{"formula": "CaNi₂Pd₂Ga₆", "sg": "Amm2", "xc": "AM05", "remark": "doubtful: it includes the strain energy of another functional's geometry", "formation energy referenced to the P6̄m2 phases of CaPd₄Ga₆ and CaNi₄Ga₆ [meV per atom]": -6.177}